According to r2SCAN molecular dynamics, the recoil ejection of AlF from the surface of F-modified Al(100) (9.4 F nm⁻² added to the bare surface) (E_recoil = 10.63 eV applied to AlF as a whole along the outward surface normal, 4 Al-F surface bonds, Al 2.09 Å below the topmost atom, 1.27 nm² cell, 0 K, single trajectory, desorbing fragment = kicked atoms and any ligands dragged along, minus those lost) (remark: may be off, as the trajectory didn't conserve energy well) has an inward force on the departing fragment at 93.62 fs of 0.79 eV/Å, an inward force on the departing fragment at 117.09 fs of 1.27 eV/Å, an inward force on the departing fragment at 146.97 fs of -0.71 eV/Å, an inward force on the departing fragment at 177.29 fs of 0.47 eV/Å, an inward force on the departing fragment at 209.41 fs of 3.05 eV/Å and an inward force on the departing fragment at 268.2 fs of -2.77 eV/Å.
At the r2SCAN molecular dynamics level, the recoil ejection of AlF from the surface of fluorinated α-Al2O3(0001), with 15.3 bridging F per nm², then modified (O replaced by 2 F: 2.9 per nm²) (E_recoil = 6.767 eV applied to AlF as a whole along the outward surface normal, 5 Al-F surface bonds, Al 1.35 Å below the topmost atom, 1.37 nm² cell, 0 K, single trajectory, desorbing fragment = kicked atoms and any ligands dragged along, minus those lost) (remark: may be off, as the trajectory didn't conserve energy well) shows an inward force on the departing fragment at 164.28 fs of 2.13 eV/Å and an inward force on the departing fragment at 221.28 fs of 0.23 eV/Å.